Crystal, Symmetry, Functional, E_f [eV/atom]
Cs2NaYH3F3, "P4/mmm, tetragonal", r2SCAN meta-GGA, -2.0
BaSrSiO4, "P2_12_12_1, orthorhombic", r2SCAN meta-GGA, -3.3
Co2VIn, Fm-3m, r2SCAN meta-GGA, 0.0
Mg6ZnVO8, "P4/mmm, tetragonal", r2SCAN+U, -2.7